Calculated properties

| compound | case | functional | remark | result |
|---|---|---|---|---|
| amorphous InGaZnO4 with a low mass density of 4.75 g cm⁻³ | O atom (bonded to 1 In and 2 Ga; 3.20 Å from the defect) at interstitial H (charge -1; as H on metal; nearest metals Ga at 1.5 Å, In at 3.0 Å, Ga at 3.2 Å, Ga at 3.4 Å and Ga at 3.5 Å) | LAK on r2SCAN geometries | such values missed their lab check; a learned potential made the glass; usually not the lowest form at this charge | quadrupole coupling C_Q of ¹⁷O 4.63 MHz |
| amorphous oxide with a metal composition of In:Ga:Zn = 1:1:4 | O atom (bonded to 2 In and 2 Zn at 2.04 to 2.18 Å), defect-free, melt-quenched sample 1 | HSE06 on r2SCAN geometries | such values missed their lab check; a learned potential made the glass; the sign means little, as η is near 1 | quadrupole coupling C_Q of ¹⁷O 2.78 MHz |
| amorphous In-Ga-O with In:Ga = 2:1 | O atom (bonded to 2 In and 2 Ga; 2.75 Å from the defect) at interstitial H (charge +1; as a hydroxyl; nearest metals Ga at 2.4 Å, In at 2.4 Å, Ga at 2.6 Å, Ga at 2.6 Å and In at 2.8 Å) | HSE06 on r2SCAN geometries | such values missed their lab check; a learned potential made the glass; includes a lasting rearrangement of the glass | quadrupole coupling C_Q of ¹⁷O -2.16 MHz |
| amorphous oxide with a metal composition of In:Ga:Zn = 5:1:3 | O atom (bonded to 2 In and 2 Zn; 3.40 Å from the defect) at an O vacancy (charge 0; the missing O was bonded to 3 In and 1 Zn; nearest metals In at 1.7 Å, In at 1.8 Å, In at 2.7 Å, Zn at 2.7 Å and In at 3.6 Å) | DFT (r2SCAN) | such values missed their lab check; a learned potential made the glass | quadrupole coupling C_Q of ¹⁷O -1.91 MHz; field-gradient asymmetry η 0.75 |
| amorphous In-Zn oxide (In:Zn = 1:2) | O atom (bonded to 4 In; 2.64 Å from the defect) at an O vacancy (charge 0; the missing O was bonded to 2 In and 2 Zn; nearest metals In at 1.5 Å, Zn at 1.9 Å, In at 2.6 Å, Zn at 3.0 Å and Zn at 3.0 Å) | HSE06 on r2SCAN geometries | such values missed their lab check; a learned potential made the glass | quadrupole coupling C_Q of ¹⁷O 3.51 MHz |
| amorphous oxide with a metal composition of In:Ga:Zn = 1:3:2 | O atom (bonded to 1 In, 2 Ga and 1 Zn at 1.93 to 2.21 Å), defect-free, melt-quenched sample 3 | DFT (r2SCAN) | such values missed their lab check; a learned potential made the glass; the sign means little, as η is near 1 | quadrupole coupling C_Q of ¹⁷O -2.70 MHz; field-gradient asymmetry η 0.95 |
| amorphous oxide with a metal composition of In:Ga:Zn = 4:2:3 | O atom (bonded to 3 In and 1 Ga; 2.77 Å from the defect) at interstitial H (charge -1; as H on metal; nearest metals Zn at 1.6 Å, In at 2.1 Å, In at 2.9 Å, In at 3.0 Å and In at 3.1 Å) | DFT (r2SCAN) | such values missed their lab check; a learned potential made the glass; usually not the lowest form at this charge | quadrupole coupling C_Q of ¹⁷O 2.00 MHz; field-gradient asymmetry η 0.65 |
| amorphous In-Ga-O with In:Ga = 3:1 | O atom (bonded to 2 In and 1 Ga at 1.84 to 2.15 Å) (the higher in coupling of 2 such), defect-free, melt-quenched sample 3 | DFT (r2SCAN) | such values missed their lab check; a learned potential made the glass | quadrupole coupling C_Q of ¹⁷O 4.93 MHz; field-gradient asymmetry η 0.55 |
| amorphous In-Zn-O with In:Zn = 1:3 | O atom (neighbours Zn at 1.99 Å (which has 4 O), Zn at 2.04 Å (5 O), Zn at 2.05 Å (5 O), In at 2.14 Å (5 O); 3.56 Å from the defect) at an O vacancy (charge 0; the missing O was bonded to 2 In and 2 Zn; nearest metals In at 1.7 Å, Zn at 2.3 Å, In at 2.5 Å, Zn at 2.6 Å and Zn at 3.1 Å) | HSE06 on r2SCAN geometries | such values missed their lab check; a learned potential made the glass; it may ionize in a larger cell; includes a lasting rearrangement of the glass | quadrupole coupling C_Q of ¹⁷O 2.01 MHz; field-gradient asymmetry η 0.51 |
| amorphous In-Ga-Zn oxide (In:Ga:Zn = 2:1:3) | O atom (bonded to 2 In and 2 Zn; 3.65 Å from the defect) at an O vacancy (charge +2; the missing O was bonded to 1 In, 1 Ga and 2 Zn; nearest metals Zn at 2.1 Å, Zn at 2.1 Å, In at 2.4 Å, Ga at 2.6 Å and In at 3.0 Å) | LAK on r2SCAN geometries | such values missed their lab check; a learned potential made the glass | quadrupole coupling C_Q of ¹⁷O -3.15 MHz |
| amorphous In-Ga-Zn oxide (In:Ga:Zn = 1:2:1) | O atom (bonded to 2 In and 2 Ga at 1.91 to 2.33 Å), defect-free, quenched sample 1 | HSE06 on r2SCAN geometries | such values missed their lab check; a learned potential made the glass | quadrupole coupling C_Q of ¹⁷O -1.56 MHz |
| amorphous oxide with a metal composition of In:Ga:Zn = 3:1:2 | O atom (bonded to 3 In and 1 Zn; 2.99 Å from the defect) at interstitial H (charge -1; as H on metal; nearest metals Zn at 1.7 Å, In at 1.9 Å, Ga at 2.4 Å, Zn at 3.2 Å and In at 3.3 Å) | DFT (r2SCAN) | such values missed their lab check; a learned potential made the glass; usually not the lowest form at this charge | quadrupole coupling C_Q of ¹⁷O -1.27 MHz; field-gradient asymmetry η 0.39 |
| amorphous oxide with a metal composition of In:Ga:Zn = 2:1:1 | O atom (bonded to 3 In at 2.04 to 2.14 Å), defect-free, melt-quenched sample 3 | r2SCAN with semicore states | such values missed their lab check; a learned potential made the glass | quadrupole coupling C_Q of ¹⁷O 4.22 MHz |
| amorphous oxide with a metal composition of In:Ga:Zn = 1:3:6 | O atom (bonded to 1 Ga and 2 Zn; 2.01 Å from the defect) at interstitial H (charge -1; as a hydroxyl; nearest metals Zn at 2.5 Å, Zn at 2.6 Å, Zn at 2.7 Å, Ga at 2.8 Å and Ga at 2.8 Å) | HSE06 on r2SCAN geometries | such values missed their lab check; a learned potential made the glass; metals trap two of the electrons, and in HSE06 such forms are almost never as stable as charge +1 | quadrupole coupling C_Q of ¹⁷O 5.21 MHz |
| amorphous In-Ga-Zn oxide (In:Ga:Zn = 2:2:1) | O atom (bonded to 2 In and 1 Ga; 2.49 Å from the defect) at interstitial H (charge -1; as H on metal; nearest metals In at 2.0 Å, Ga at 2.1 Å, In at 2.2 Å, Ga at 2.6 Å and Ga at 3.0 Å) | LAK on r2SCAN geometries | such values missed their lab check; a learned potential made the glass; usually not the lowest form at this charge | quadrupole coupling C_Q of ¹⁷O -3.70 MHz |
| amorphous oxide with a metal composition of In:Ga:Zn = 10:1:1 | O atom (bonded to 4 In at 2.12 to 2.37 Å), defect-free, melt-quenched sample 1 | r2SCAN with semicore states | such values missed their lab check; a learned potential made the glass | quadrupole coupling C_Q of ¹⁷O 2.50 MHz |